Calculated properties

| formula | symmetry | theory | result |
|---|---|---|---|
| HfZn₂Al | P4/mmm, no. 123 | r²SCAN | perceptual lightness L* 75; CIELAB a* -2; CIELAB b* (+ yellow, − blue) -2; C*_ab 3 |
| La₂PdAl₂ | C2/m, no. 12 | r²SCAN | principal component of the electric field gradient at the palladium site 2.82 ×10²¹ V/m²; asymmetry parameter η of the Pd EFG tensor 0.65; absolute value of eQV_zz/h at the palladium nucleus 45.0 MHz; highest NQR transition frequency for Pd 12.6 MHz |